First-principles data

DFT-PBEsol predicts that tetragonal NaBeSb in P4/nmm, #129 (remark: without LO-TO splitting) has a highest Γ-point phonon frequency of 469 cm⁻¹.

DFT-r2SCAN predicts that monoclinic ordered Ga0.5Al0.5Sb in P2_1/m, #11 has an average electron effective mass of 0.19 m₀.

DFT-r2SCAN predicts that monoclinic In6N2AsPSb2 in Cm, #8 has a V/N of 25.3 Å3/atom.

DFT-PBEsol gives Sr2IrPtN2 in Pmmm a mean density of states in a window of roughly ±0.4 eV centred on EF of 0.297 states/eV per atom.

GFN1-xTB (tight binding) gives trigonal TaSi5C6 in P3m1, #156 (remark: doubtful: the cell is unstable against strain in DFT) an elastic constant C44 of 74.57 GPa, a νH of 0.271, a longitudinal wave speed cL in a polycrystal of 8.336 km s⁻¹, a S-wave velocity of the polycrystalline material of 4.672 km s⁻¹ and a ΘD (elastic) of 681.8 K.

DFT-PBEsol gives orthorhombic BaAgIn2Ge in Imm2, #44 (remark: without LO-TO splitting) a highest Γ-point phonon frequency of 187 cm⁻¹.

DFT-PBEsol gives Pt6In2N in Fm-3m a V/N of 15.3 Å3/atom.

optB88-vdW predicts that monoclinic ZrTeSe4 in C2/m, #12 has a ΔEf of -0.68 eV per atom.

DFT-r2SCAN predicts that trigonal Cd3HgSTe3 in P3m1, #156 (remark: doubtful: the gap is so narrow that the bands may be inverted) has an average electron effective mass of 0.05 m₀.

DFT (LDA) gives tetragonal MgAg2PbSe4 in I-42m, #121 a mean density of states in a window of roughly ±0.2 eV centred on EF of 0.209 states/eV per atom.

DFT-r2SCAN gives monoclinic K2CaI4 in C2/m, #12 (remark: doubtful) a hole eff. mass (directional harmonic avg.) of 1.079 m₀.

MS2 predicts that orthorhombic Hf2Pb2CGe3 in Pmm2, #25 (remark: doubtful: it includes the strain energy of another functional's geometry) has a ΔEf of 0.50 eV per atom.

DFT-r2SCAN gives cubic CrFeCoSi in F-43m, #216 a density ρ of 7.497 g/cc, an average nearest-neighbour interatomic distance of 2.411 Å, a unit-cell edge length a of 5.568 Å and a mean distance between the silicon site and the 8 closest atoms of 2.411 Å.

DFT-PBEsol gives trigonal NaTlAu2Te2 in P-3m1, #164 a ΔEf of -0.31 eV per atom.

HISS predicts that tetragonal VPd2Pt in P4/mmm, #123 (remark: without LO-TO splitting) has a highest Γ-point phonon frequency of 215 cm⁻¹.

BEEF-vdW predicts that tetragonal HfPd2Cu in P4/mmm, #123 has a V/N of 16.0 Å3/atom.

DFT-HSE06 gives monoclinic CdBi2Te2Se2 in C2, #5 (on the lattice of CdIn2Te2Se2) a calculated Eg^dir of 1.235 eV.

DFT-HSE06 gives tetragonal Ti6Nb4CoPd in I4/mmm, #139 a calculated VBM–CBM gap of 0.00 eV.

DFT-r2SCAN gives IrAl2 in P-62m a unit-cell edge length a of 7.104 Å, a lattice parameter c of 2.973 Å, a density ρ of 9.440 g/cc and an average nearest-neighbour interatomic distance of 2.570 Å.

SevenNet-0+D3(BJ) (machine-learned potential) gives monoclinic Ca2ZnH3O3F3 in Cm, #8 a ΔEf of -2.36 eV per atom.

DFT-HSE06 predicts that tetragonal Ni2CuPb in I4/mmm, #139 has a ΔEf of 0.09 eV per atom.

vdW-DF2 gives monoclinic V8NiPd2Pt in C2/m, #12 a V/N of 14.6 Å3/atom.

r²SCAN+D3(BJ) predicts that orthorhombic LuAt3 in Cmcm, #63 (remark: doubtful) has a hole eff. mass (directional harmonic avg.) of 0.343 m₀.

DFT-r2SCAN gives tetragonal MnPb2 in I4/mcm, #140 (+1.5% shear strain between [110] and [001]) an average nearest-neighbour interatomic distance of 2.993 Å, a shortest Pb–neighbor distance in the first coordination shell of 3.001 Å and a maximum distance from Pb to its first-shell neighbors of 3.836 Å.